When Ag2Hg6BiSbO12 (space group R-3) is calculated with DFT (PBEsol) (remark: doubtful: the cell and its end members may not have kept one structure), the energy of mixing from AgHg3SbO6 and AgHg3BiO6 in the R-3c structure is 1.039 meV/atom.